Calculations on Ir on the Al site (Ir_Al) in MoSi2-type Cr2Al (1 out of 9) with GGA-PBEsol yield a substitution energy of 0.37 eV.

Calculations on a neutral Se vacancy (site 6 of 6) in WMo3Se6Te2 [Cm] (24-atom cell) with r2SCAN+rVV10 yield a mean outward shift of the defect site's first shell of neighbours of -0.069 Å and a largest shift of a host atom of 0.088 Å.

Calculations on the (1 1 0) facet of monoclinic Pd8AgTe2 (palladium silver telluride) [No. 12] (7.8 Å thick) with DFT-LDA yield a work function of 4.91 eV.

Calculations on Be on the Pt site (Be_Pt) in MnP-type platinum silicide (1 out of 16) with HSE yield a density of states within about 0.4 eV of the Fermi level of 0.191 states/eV per atom.

Calculations on a thin film exposing the (100) face of Ba-Pt-Au-Bi compound BaPtAuBi2 (ca. 10 Å thick, in the ordered crystal's own setting) with r²SCAN yield a density of states within about 0.2 eV of the Fermi level of 0.449 states/eV per atom.

Calculations on a neutral Ni-on-Co antisite (Ni_Co) in hexagonal Co-Ni compound CoNi3 [No. 187] (36-atom cell, Ni-rich growth conditions) with MACE-MPA-0 (machine-learned potential) yield a formation energy of 0.04 eV.

Calculations on the (11-20) facet of hexagonal CaZnSi (calcium zinc silicide) [No. 194] (4.2 Å thick) with HSE (remark: doubtful: this k-mesh is coarse for a metal) yield an ionization energy of 3.41 eV.

With r²SCAN, we obtain for monoclinic Sr-La-Ga compound SrLaGa2 [No. 11] a density of states within about 0.2 eV of the Fermi level of 0.579 states/eV per atom.